Simulation summary

Cu5Hg2BeGe2Te10 (I-42m); r²SCAN; formation energy per atom: -0.15 eV/atom
Hf12Re5Os4Au5 (P4/mmm); r²SCAN; modulus of rigidity (G): 88 GPa; E: 230 GPa